Calculated properties

(101)-oriented α-cristobalite SiO2 with 4.9 single surface silanol groups per square nanometer, etch step (*O)3SiF + HF(g) + H2O(g) → (*O)2SiF2 + *OH + H2O(g) (HF breaking the Si-O back bond, with H2O as the proton's relay; biaxially strained by -4%), A_cell = 1.50 nm² by HSE06-D3(BJ)//r2SCAN+rVV10 with a ωB97M-V cluster correction (remark: r2SCAN+rVV10 missed its lab check on barriers; a better way to the gas may need less) → max(E_later − E_earlier) over all pairs of states on the reaction pathway, desorption included 1.47 eV
inward H diffusion at Ru(10-11), 15.1 hydrogen adatoms per square nanometer (10 per cell), all left on the surface but the most weakly bound, which moves from its best surface site to its best buried site no deeper than 2.15 Å by rev-vdW-DF2 (remark: not checked against measurements; the saddle leads to a state with another adatom moved) → overall energy barrier without zero-point correction 1.31 eV, ZPE correction to the activation energy 0.06 eV, attempt frequency at 300 °C 8.4e+12 s⁻¹